Computed values

gaseous LaCl3(py), name: trichloro(pyridine)lanthanum by r²SCAN-D4//ωB97X-D3(BJ) (remark: not checked against measurements) -> vertical ionization energy 9.51 eV, adiabatic ionization energy 9.16 eV, vertical electron affinity 1.03 eV, adiabatic electron affinity 1.59 eV, anion vertical detachment energy 1.93 eV
initially pristine α-Al₂O₃(1-102) after substitution of 2 Br for each of 0.8 O atoms per nm², 1.22 nm^2 surface supercell by r²SCAN+rVV10 (remark: from a provisional projection) -> mean Br-Al ICOHP (added Br bonded to 1 Al) -6.38 eV, mean Br-Al bond order ICOBI (added Br bonded to 1 Al) 0.80
substitutional antimony on an titanium site in a-Ru₅₀Ti₅₀, mean across local environments, one per site by RPBE on r²SCAN geometries (remark: not checked against measurements; a learned potential made the glass; only 1 site gave a value) -> substitution energy (against bulk Sb and bulk Ti) 0.64 eV
α-cristobalite SiO₂(101) with 4.9 Q3 silanols (single Si-OH) per nm², reaction O-SbCl2* + H2S → O-SbCl(SH)* + HCl (co-reactant's ligand exchange; following O-H* + SbCl3 → O-SbCl2* + HCl; the grafted Sb is bonded to one O of the surface), periodic surface cell, 1.63 nm² by r²SCAN+rVV10 (remark: not checked against measurements) -> adsorption energy before reaction (negative if bound) -0.46 eV, reaction energy (from the separated reactants to the separated products) 0.33 eV, reaction energy (from the separated reactants to the separated products, at the best site found) 0.24 eV, reaction energy (from the separated reactants to the adsorbed products, before desorption) 0.00 eV, desorption energy of the gaseous product 0.32 eV
bimolecular gas-phase abstraction step H + Ta(CH₃)₃Cl₂ → Ta(CH₂)(CH₃)₂Cl₂ + H₂ by ωB97X-D3(BJ) -> C-H distance (reacting bond in the first reactant) 1.10 Å, C-H Mayer bond order (reacting bond in the first reactant) 0.93, Hirshfeld charge on the Ta in the first reactant 0.68 e, Hirshfeld charge on the C at the reaction site in the first reactant -0.27 e
Hf0.5Zr0.5O2/SiO2 on Si(001), Hf atom (bonded to 6 O at 2.02 to 2.23 Å; 5.7 Å from the defect's centre; 4.8 Å into the amorphous Hf0.5Zr0.5O2 from the SiO2/Hf0.5Zr0.5O2 interface nearest the channel's upper face) at interstitial H (charge +1; 1.4 Å into the amorphous Hf0.5Zr0.5O2 from the SiO2/Hf0.5Zr0.5O2 interface nearest the channel's lower face) in a stack by PBEsol ΔSCF on HSE06 geometries (remark: atoms' shifts narrowly missed their lab check; one small model of the interface; without the defect, a final state kept from drawing electrons into an empty level; a final state kept from drawing electrons into an empty level; the frozen core made Hf's shifts 21% too large in test molecules) -> core-level Hf 4f binding-energy shift (relative to the same atom without the defect) -0.06 eV, initial-state part of the Hf 4f shift (relative to the same atom without the defect) -0.09 eV, final-state (screening) part of the Hf 4f shift (relative to the same atom without the defect) 0.03 eV
reaction MoH* + H* → Mo* + H2* on Mo/Si-terminated tetragonal MoSi2(110) by harmonic transition-state theory on optB88-vdW//rev-vdW-DF2 (remark: the same calculation in rev-vdW-DF2 missed its lab check on barriers) -> log10 of the forward rate constant in s⁻¹ (200 °C, per site at unit coverages) 8.4, log10 of the forward rate constant in s⁻¹ (300 °C, per site at unit coverages) 9.2, log10 of the forward rate constant in s⁻¹ (400 °C, per site at unit coverages) 9.8, log10 of the backward rate constant in s⁻¹ (300 °C, per site at unit coverages) 11.4
amorphous indium gallium zinc oxide with an atomic ratio of In:Ga:Zn = 4:1:1, In atom (bonded to 6 O; 3.87 Å from the defect) at interstitial H (charge -1; as H on metal; nearest metals In at 1.9 Å, In at 2.0 Å, In at 2.7 Å, In at 2.9 Å and In at 3.5 Å) by r²SCAN (remark: such values missed their lab check, which had only other elements; a learned potential made the glass; usually not the lowest form at this charge) -> quadrupole coupling C_Q of ¹¹⁵In -210 MHz, field-gradient asymmetry η 0.51
amorphous Zn₂SiO₄ network, reaction Zn-O + HCl → Zn-Cl + H-O of one molecule with one Zn-O bond, one 1.92 Å Zn–O bond picked for a low transition state and a low product, attacked Zn bonded to 4 O, leaving O bonded to 1 Si and 2 Zn at 94° and 153° to the bond by r²SCAN+rVV10 (remark: this method missed its lab check on reaction energies; a learned potential made the glass; other bonds change too; the search is unsure in glasses with a metal; the molecule splits at another bond first; the attacked bond doesn't fully break; counted from a lower form of the glass) -> reaction energy (from the free gas and the empty glass, negative if favourable) -2.20 eV
amorphous ternary oxide containing indium and gallium in a mole ratio of 2 to 1, In atom (with a share of the trapped electrons; neighbours O at 2.15, 2.28, 2.38 and 2.41 Å; nearest metal In at 3.02 Å; 3.02 Å from the defect) at interstitial H (charge -1; as a hydroxyl; nearest metals In at 2.8 Å, In at 2.8 Å, In at 3.0 Å, In at 3.0 Å and In at 3.2 Å) by LAK ΔSCF on r²SCAN geometries (remark: not checked against measurements; a learned potential made the glass; metals trap two of the electrons, and in HSE06 such forms are almost never as stable as charge +1; includes a lasting rearrangement of the glass; without the cell's charged background, about 0.2 eV higher per unit of positive charge) -> core-level In 3d binding-energy shift (relative to its element's mean in the defect-free film) -0.35 eV
S adatom on bare GaN(10-10) by rev-vdW-DF2 (remark: the same calculation in r2SCAN+rVV10 missed its lab check on barriers; the program warned about an electronic state; assumes that the spin changes freely along the path) -> hopping diffusion barrier in the second easiest direction 1.663 eV
two-step (AB) thermal ALD of Pt on single-crystal Pt(111), A = PtF₆, B = (CH₃)₃CNH₂, doses: 10 Pa for 2 s then 100 Pa for 10 s, with 5 s purges by a mean-field microkinetic model on RPBE//rev-vdW-DF2 (worse than guessing on published processes) (remark: this model missed its lab check; no growth of Pt, with solid PtF4 favoured; that may be false, as this functional puts deposition too far uphill) -> net Pt growth per cycle (100 °C) 0.00 atoms/nm²
the aqueous cleavage of the Si-O bond of Si(OH)3-OSi(OSiH3)3 (a cluster model of SiO2) by HF with H3O⁺, 3 further explicit waters, etchant at 1 mol/L, its parts already together, an alternative to the lowest path found, associative path by LC-ωPBE-D3(BJ)/SMD//B3LYP-D4 (remark: this method missed its lab check) -> Gibbs energy barrier at 25 °C (largest rise from the reactants or any minimum reached first) 63.8 kJ/mol
oxygen vacancy with 2 added fluorine atoms near the interface of Al₂O₃ on As-terminated In₀.₅Ga₀.₅As(001), 1.0 Å inside the amorphous Al₂O₃ layer from interface 1, the top As-terminated (001) In₀.₅Ga₀.₅As face by HSE06 (remark: one site in one model; includes a wider rearrangement of the stack; not checked against measurements) -> binding energy (positive if bound) relative to 2 free F atoms (charge 0 before and after) 10.85 eV, binding energy (positive if bound) relative to 2 free F atoms (Fermi level at the VBM of In0.5Ga0.5As) 10.85 eV, binding energy (positive if bound) relative to 2 free F atoms (Fermi level at mid-gap of In0.5Ga0.5As) 10.85 eV, binding energy (positive if bound) relative to 2 free F atoms (Fermi level at the CBM of In0.5Ga0.5As) 10.85 eV
F- and NH-terminated amorphous Si₃N₄ (4.3 and 4.3 per nm², respectively), O atom (in CO; bonded to C) of reacted CO (inserted into a surface Si-N bond), adsorbed at an areal density of 0.86/nm² by r²SCAN ΔSCF on r²SCAN+rVV10 geometries (remark: its lab check passed, but had no case like this; one small patch, and a learned potential made the glass; the surface is metastable, as it has a lower form; other products may be lower) -> core-level O 1s binding energy (from the vacuum level of the adsorbate-free surface, calibrated to one measured line) 535.91 eV
P-stacked bilayer of GaSe-type AlSe on the sliding path AbbA/BccB → AbbA/CaaC, stacking listed bottom to top, anions in uppercase by r²SCAN+rVV10 (remark: not checked against measurements) -> change in the electrostatic potential step (vacuum above minus below) -3.9 mV, switchable 2D polarization (half the magnitude of the change in the vertical dipole per area) 0.017 pC/m, interlayer binding energy 14.10 meV/Å², sliding barrier 12.20 meV per unit cell, sliding barrier per area 1.007 meV/Å², peak interlayer shear stress 237 MPa